AlN (0001) surface, H-covered, reaction B(C2H5)3(g) + H* → B(C2H5)2* + C2H6(g) (exchange with a surface group; the molecule's C atom bonds to the surface group's H atom, and the rest of the molecule stays on the surface) at a surface Al atom, 0.75 ML H (per top-layer atom), cell area 1.00 nm² | transition-state theory on rev-vdW-DF2//r2SCAN+rVV10 (remark: not checked against measurements) | log10(kf/s⁻¹) at 1100 °C starting from the adsorbed pre-reaction complex 8.0 | log10(kf/s⁻¹) at 1350 °C starting from the adsorbed pre-reaction complex 8.7 | log10(kf/s⁻¹) at 1600 °C starting from the adsorbed pre-reaction complex 9.2
SiO2(101) (α-cristobalite, 4.9 single silanols/nm²), reaction O-InMe2* + H → O-InMe* + CH4 (ligand's removal by a hydrogen atom; following O-H* + InMe3 → O-InMe2* + CH4; the grafted In is bonded to one O and one OH of the surface), simulation cell of area 1.63 nm² | transition-state theory on rev-vdW-DF2//r2SCAN+rVV10 (remark: not checked against measurements; a lower path may exist; an electron probably moves, or a bond changes, on adsorption; the surface has already gained unpaired spins) | log10(kf/s⁻¹) at 100 °C starting from the adsorbed pre-reaction complex 10.3 | log10(kf/s⁻¹) at 200 °C starting from the adsorbed pre-reaction complex 10.7 | log10(kf/s⁻¹) at 300 °C starting from the adsorbed pre-reaction complex 11.0 | log10(kf/s⁻¹) at 400 °C starting from the adsorbed pre-reaction complex 11.2
4H-SiC(0001) fully terminated by OH on the top-layer Si atoms, one per atom, reaction O-H* + AlMe3 → O-AlMe2* + CH4 (first ligand exchange), simulation cell of area 0.98 nm² | transition-state theory on HSE06-D3(BJ)//r2SCAN+rVV10 (remark: r2SCAN+rVV10 missed its lab check on barriers; a lower path may exist; on the hexagonally stacked one of this polytype's two terraces) | log10(kf/s⁻¹) at 300 °C starting from the adsorbed pre-reaction complex 8.3 | log10(kf/s⁻¹) at 400 °C starting from the adsorbed pre-reaction complex 8.9
a-HfO2 (6.7 OH/nm²), reaction O-AlCl2* + H2O → O-AlCl(OH)* + HCl (co-reactant's ligand exchange; following O-H* + AlCl3 → O-AlCl2* + HCl; the grafted Al is bonded to one O and one OH of the surface), simulation cell of area 1.19 nm² | transition-state theory on r2SCAN+rVV10 (remark: this method missed its lab check on barriers; a lower path may exist; one patch of a glass that a learned potential made; the barrier may be largely the molecule's release from another site; the products lie above the transition state) | log10(kf/s⁻¹) at 400 °C starting from the adsorbed pre-reaction complex 4.7
otherwise clean Si(001)-2×1 with rebonded SB steps, reaction CH3* + H* → CH4(g) (recombinative desorption) at the two atoms of the upper terrace's last dimer (Si-CH3 and Si-H), 4.73 nm² cell | transition-state theory on rev-vdW-DF2//r2SCAN+rVV10 (remark: r2SCAN+rVV10 missed its lab check on barriers; the steps were kept buckled, though a level form with spins is lower in some methods) | log10 k (k in s⁻¹) at 400 °C -6.0 | log10 k (k in s⁻¹) at 600 °C -1.5 | log10 k (k in s⁻¹) at 800 °C 1.3 | log10 k (k in s⁻¹) at 1000 °C 3.3
β-Si3N4(0001) functionalized with 6.0 NH2 and 6.0 NH per square nanometer, reaction Ga-N-H* + TiCl4 → Ga-N-TiCl3* + HCl (next cycle's ligand exchange; following N-H* + GaMe3 → N-GaMe2* + CH4 and then N-GaMe2* + NH3 → N-GaMe(NH2)* + CH4 and then N-GaMe(NH2)* + NH3 → N-Ga(NH2)2* + CH4; the grafted Ga is bonded to one N and one NH2 of the surface), simulation cell of area 1.50 nm² | transition-state theory on HSE06-D3(BJ)//r2SCAN+rVV10 with a ωB97M-V cluster correction (remark: r2SCAN+rVV10 missed its lab check on barriers; a higher saddle may lie on the way; the products lie above the transition state; this method's largest rise lies between other states) | log10(kf/s⁻¹) at 100 °C starting from the adsorbed pre-reaction complex -0.7 | log10(kf/s⁻¹) at 200 °C starting from the adsorbed pre-reaction complex 2.1 | log10(kf/s⁻¹) at 300 °C starting from the adsorbed pre-reaction complex 3.9 | log10(kf/s⁻¹) at 400 °C starting from the adsorbed pre-reaction complex 5.1
hydroxylated rutile-phase SnO2(110) bearing 4.7 terminal and 4.7 bridging OH groups per nm², reaction O-H* + Sn(dmamp)2 → O-Sn(dmamp)* + Hdmamp (first ligand exchange; dmamp = 1-dimethylamino-2-methyl-2-propoxo), surface supercell of 1.29 nm² | transition-state theory on r2SCAN+rVV10 (remark: this method missed its lab check on barriers; a lower path may exist; crowded by its periodic images; sensitive to the slab's thickness) | lg(k/s⁻¹), adsorbed state → TS, at 100 °C 6.2 | lg(k/s⁻¹), adsorbed state → TS, at 200 °C 7.6 | lg(k/s⁻¹), adsorbed state → TS, at 300 °C 8.6 | lg(k/s⁻¹), adsorbed state → TS, at 400 °C 9.2
clean AlAs (110), reaction Mg (adatom) + Al (top layer) → Mg (top layer) + Al (adatom) (an adatom's exchange into the top layer), surface supercell of 1.36 nm² | transition-state theory on HSE06-D3(BJ)//r2SCAN+rVV10 (remark: not checked against measurements) | log10 k (k in s⁻¹) at 400 °C 1.4 | log10 k (k in s⁻¹) at 550 °C 3.5 | log10 k (k in s⁻¹) at 700 °C 5.0
bare Cu(111), reaction O2 → O* + O* (dissociative adsorption), 0.88 nm² cell | transition-state theory on r2SCAN+rVV10 (remark: this method missed its lab check on barriers) | lg(k/s⁻¹), adsorbed state → TS, at 100 °C 11.8
amorphous Al2O3 with 7.2 × 10¹⁴ F atoms/cm², etch step *AlF + *O + HF(g) + H2O(g) → *AlF-F + *O-H + H2O(g) (HF splitting its H-F bond over AlF and O, with H2O as the proton's relay), one Al at the site, coordinated before reaction to one F (1.78 Å) and four O (1.80, 1.88, 1.88, 1.88 Å), cell area 1.11 nm² | transition-state theory on HSE06-D3(BJ)//r2SCAN+rVV10 (remark: not checked against measurements; a barrierless path may exist; a higher saddle may lie on the way; a lower path may exist; a surface atom is also pulled from its site; one patch of a glass that a learned potential made; one site of one small amorphous model; the products lie above the transition state; the saddle covers only a later part of the step; the surface is metastable, as it has a lower form) | common logarithm of the barrier-crossing rate coefficient in s⁻¹ from the beginning of the reaction path at 25 °C 7.3 | common logarithm of the barrier-crossing rate coefficient in s⁻¹ from the beginning of the reaction path at 250 °C 10.0 | common logarithm of the barrier-crossing rate coefficient in s⁻¹ from the beginning of the reaction path at 600 °C 11.5
NH2/OH/NH-terminated a-Si2N2O (1.7, 3.4 and 3.4 groups/nm², respectively), etch step (*NH)2(*O)Si(OH) + H2O(g) + H2O(g) → (*NH)(*O)Si(OH)2 + *NH2 + H2O(g) (H2O breaking the Si-N back bond, with a second H2O as the proton's relay), central Si with r(Si–O) = 1.62, 1.66 Å and r(Si–N) = 1.70, 1.73 Å before reaction, scissile bond 1.73 Å, A_cell = 1.18 nm² | transition-state theory on HSE06-D3(BJ)//r2SCAN+rVV10 (remark: r2SCAN+rVV10 missed its lab check on barriers; its edge-sharing tetrahedra may be unusually reactive; one patch of a glass that a learned potential made; one site of one small amorphous model; the surface is metastable, as it has a lower form) | log₁₀[k(25 °C)/s⁻¹] for reaction from the adsorbed complex -12.4 | log₁₀[k(250 °C)/s⁻¹] for reaction from the adsorbed complex -2.5 | log₁₀[k(600 °C)/s⁻¹] for reaction from the adsorbed complex 2.7
clean Si0.5Ge0.5(001)-(2×1) surface, pseudomorphically strained to Si (−2.0% strain), reaction AsH3(g) → AsH2* + H* (dissociative adsorption; AsH2 goes to the Si atom and H to the Ge atom) at the two atoms of one dimer (bare Si and bare Ge), surface supercell of 2.36 nm² | transition-state theory on r2SCAN+rVV10 (remark: this method missed its lab check on barriers; one random arrangement of the alloy) | lg(k/s⁻¹), adsorbed state → TS, at 800 °C 9.6 | lg(k/s⁻¹), adsorbed state → TS, at 1000 °C 10.0
germanium (100) surface in the 2×1 reconstruction with one hydrogen atom at each end of every dimer, etch step (*Ge)Ge(OH)3 + H2O(g) + NH3(g) → *GeH + Ge(OH)4(g) + NH3(g) (H2O breaking the last Ge-Ge back bond, with NH3 as the proton's relay; once the site has reacted with 2 H2O), in-plane cell area of 1.28 nm² | transition-state theory on RPBE//r2SCAN+rVV10 (remark: r2SCAN+rVV10 missed its lab check on barriers; this method's largest rise lies between other states) | log₁₀[k(25 °C)/s⁻¹] for reaction from the adsorbed complex 5.3 | log₁₀[k(250 °C)/s⁻¹] for reaction from the adsorbed complex 9.0 | log₁₀[k(600 °C)/s⁻¹] for reaction from the adsorbed complex 11.1
amorphous Ta2O5 with 4.7 OH per nm², reaction O-AlMe2* + H2O → O-AlMe(OH)* + CH4 (co-reactant's ligand exchange; following O-H* + AlMe3 → O-AlMe2* + CH4; the grafted Al is bonded to one O and one OH of the surface), 1.27 nm² cell | transition-state theory on rev-vdW-DF2//r2SCAN+rVV10 (remark: r2SCAN+rVV10 missed its lab check on barriers; a lower path may exist; one patch of a glass that a learned potential made) | log10(kf/s⁻¹) at 300 °C starting from the adsorbed pre-reaction complex 4.3 | log10(kf/s⁻¹) at 400 °C starting from the adsorbed pre-reaction complex 5.4
rutile TiO2(110), clean surface, reaction ZnEt2 → ZnEt* + Et* (dissociative adsorption), surface supercell of 1.15 nm² | transition-state theory on rev-vdW-DF2//r2SCAN+rVV10 (remark: r2SCAN+rVV10 missed its lab check on barriers; sensitive to the slab's thickness) | lg(k/s⁻¹), adsorbed state → TS, at 100 °C 8.8 | lg(k/s⁻¹), adsorbed state → TS, at 200 °C 9.6 | lg(k/s⁻¹), adsorbed state → TS, at 300 °C 10.1 | lg(k/s⁻¹), adsorbed state → TS, at 400 °C 10.5
clean Si(001)-2×1 at an in-plane strain of +1.5%, reaction Sn (adatom) + Si (top layer) → Sn (top layer) + Si (adatom) (an adatom's exchange into the top layer), surface supercell of 2.44 nm² | transition-state theory on r2SCAN+rVV10 (remark: not checked against measurements; a higher saddle may lie on the way; its electronic state is in doubt) | log10 k (k in s⁻¹) at 400 °C 4.4 | log10 k (k in s⁻¹) at 600 °C 6.3 | log10 k (k in s⁻¹) at 800 °C 7.5 | log10 k (k in s⁻¹) at 1000 °C 8.3